Computed values

| crystal | symmetry | case | theory | remark | result |
|---|---|---|---|---|---|
| W(PO4)F | C2/c | at 300 K | r²SCAN+U | - | κph ∥ a 3.8 W m⁻¹ K⁻¹; phonon thermal conductivity along b 2.9 W m⁻¹ K⁻¹; lattice thermal conductivity along the c axis 3.9 W m⁻¹ K⁻¹ |
| orthorhombic YOF | Fddd, orthorhombic | positive charge carriers (holes) | r²SCAN + SOC | - | thermopower at 900 K for a doping level of 1e+18 cm⁻³ 842 μV K⁻¹; thermopower at 900 K for a doping level of 1e+19 cm⁻³ 644 μV K⁻¹; thermopower at 900 K for a doping level of 1e+20 cm⁻³ 445 μV K⁻¹; thermopower at 900 K for a doping level of 1e+21 cm⁻³ 249 μV K⁻¹ |
| trigonal BiB₂O₄F | P3₂, trigonal | for T = 300 K | DFT-r2SCAN | - | κph 2.5 W m⁻¹ K⁻¹; kL (no isotope scattering) 2.5 W m⁻¹ K⁻¹; lattice contribution to the thermal conductivity with 100 nm grains 1.8 W m⁻¹ K⁻¹; thermal diffusivity of the lattice 1.1 mm²/s; constant-volume heat capacity 2.35 MJ/(m³ K); heat-capacity-weighted anharmonic phonon linewidth as a percentage of frequency 1.8 |
| triclinic Lu₃Y₅O₁₂ | P1, triclinic | - | DFT-r2SCAN | signs depend on the cell's orientation | d11 (SHG) 0.17 pm/V; d12 (SHG) -0.12 pm/V; d23 (SHG) -0.12 pm/V; d22 (SHG) 0.11 pm/V; d13 (SHG) -0.04 pm/V; d16 (SHG) -0.03 pm/V |